Calculated properties

compound & system & method & remark & d$_{avg}$ of the bonds involved in the stretching mode [Å] \\
\hline
amorphous SiO$_{2}$ surface with 4.1 OH groups per nm² & band of the O-H stretch of hydrogen-bonded OH bonded to Si (the higher in wavenumber of 2 such; one mode per cell) at the reacting site after the step O-H* + Si(nPr)(OMe)3 → O-Si(OMe)3* + C3H8, 1.5 nm² supercell & PBEsol & one small patch, and a learned potential made the glass; the product may have lower forms & 1.001 \\